Simulation summary

Ca4PAsI2 (#12), (010) face, 4.4 Å film; DFT-LDA; ionisation energy 3.89 eV
c-boron arsenide, (110) face, 8.5 Å film; GGA-PBE; ionisation energy 5.24 eV
Al2NP (#160), (11-20) face, 6.9 Å film; GGA-PBE; ionisation energy 5.28 eV
Ga2AlAs2Sb (Imm2), (010) surface, 4.1 Å film; PBEsol+D3(BJ); ionisation energy 4.99 eV
Bi3SbSe6, atomically thin sheet; HSE06@PBE (remark: doubtful); ionisation energy 5.97 eV
In3Al3P3Sb2As (P31m), (10-10) surface, 12.6 Å film; RPBE+D3; ionisation energy 4.57 eV
Hf3S4Se2 (#12), atomically thin sheet, 1 layer; PBE+D3(BJ); ionisation energy 5.87 eV
MoSeTe (#8), atomically thin sheet, 2 layers; r2SCAN+rVV10 (remark: doubtful); ionisation energy 4.30 eV
Ga2NP (#160), (11-20) face, 7.0 Å film; MS2; ionisation energy 5.51 eV
wurtzite gallium nitride, (10-10) face, 5.6 Å film; GGA-PBE; ionisation energy 5.70 eV [observed: GaN (P63mc): ionisation energy = 7.5 eV (p-type; sum of electron affinity and band gap)]
ordered Cd0.75Zn0.25Se (#156), (11-20) face, 4.2 Å film; HSE06@PBE; ionisation energy 6.54 eV
silicon carbide (#8), (010) face, 4.3 Å film; RPBE; ionisation energy 4.63 eV [observed: SiC (phase not stated): ionisation energy = 6.46 eV (p-type; sum of electron affinity and band gap)]